Computed values

| Crystal | Symmetry | System | Method | Remark | Result |
|---|---|---|---|---|---|
| gas-phase dissociation CuCl(SMe2) → Cu(SMe2) + Cl | - | - | r2SCAN-D4//ωB97X-D3(BJ) | not checked against measurements | bond dissociation energy at 0 K 5.03 eV |
| ScRh6P4 | P-6, #174 | geometry optimized at the r²SCAN level | LAK + Boltzmann transport with a constant relaxation time | the same calculation in r2SCAN missed its lab check on Hall coefficients for a constant mean free path; so anisotropic that a polycrystal's value can lie far from the mean | ordinary weak-field Hall coefficient at 295 K (negative if electron-like) (field along a) -8.77 ×10⁻¹⁰ m³/C; ordinary weak-field Hall coefficient at 295 K (negative if electron-like) (field along c) -0.716 ×10⁻¹⁰ m³/C; ordinary weak-field Hall coefficient at 295 K (negative if electron-like) (averaged over directions) -6.08 ×10⁻¹⁰ m³/C |
| ZnO:Mg (25 cat%), layered hexagonal structure with the layers fixed flat | - | zero external stress, random alloy modelled by one Zn36Mg12O48 SQS | LDA | not checked against measurements | lattice constant a 3.398 Å; lattice constant c 4.327 Å |
| gas-phase dissociative ionization e⁻ + Mn(allyl)2 → Mn(allyl) + allyl⁺ + 2 e⁻ | - | - | B2GP-PLYP-D3(BJ)//ωB97X-D3(BJ) | not checked against measurements; a ground state's spin is unsure; spin-contaminated | thermochemical threshold energy at 0 K 10.16 eV |
| Si2Cl6 adsorbed on bare Mo(110) | - | coverage 0.89 per nm², intact | r2SCAN+rVV10 | at best metastable, as a reacted form is lower in r2SCAN+rVV10 | deformation energy of the surface 0.12 eV; deformation energy of the adsorbate 0.15 eV; interaction energy of the deformed adsorbate and surface -1.28 eV; nonlocal dispersion term of the adsorption energy -0.81 eV |
| wurtzite CdS | P63mc | Sb on Cd's site | HSE06 | - | distance from the Sb atom to its nearest neighbour, S (charge +3) 2.36 Å; displacement of the Sb atom from the lattice site (charge +3) 0.02 Å; distance from the Sb atom to its nearest neighbour, S (charge +2) 2.51 Å; displacement of the Sb atom from the lattice site (charge +2) 0.04 Å; distance from the Sb atom to its nearest neighbour, S (charge +1) 2.60 Å; displacement of the Sb atom from the lattice site (charge +1) 0.07 Å |
| a-InGaZnO (In:Ga:Zn = 1:2:1) | - | O atom (bonded to 1 In, 1 Ga and 2 Zn; 2.23 Å from the defect) at an O vacancy holding two H (charge 0; as two H on metals; the missing O was bonded to 1 Ga and 3 Zn; nearest metals Zn at 1.7 Å, Zn at 1.9 Å, Zn at 1.9 Å, Ga at 2.4 Å and In at 3.5 Å) | r2SCAN | not checked against measurements; a learned potential made the glass; includes a lasting rearrangement of the glass; with the core hole its sign may differ | initial-state O 1s binding-energy shift (relative to its element's mean in the defect-free film) 0.09 eV; initial-state O 1s binding-energy shift (relative to the same atom without the defect) 0.96 eV |
| C | Fd-3m | Cd on C's site, charge -2 | PBEsol (partly with r2SCAN force constants) + T-matrix | not checked against measurements; from a small supercell, whose images affect the defect strongly | resonant phonon-scattering frequency 5.8 THz |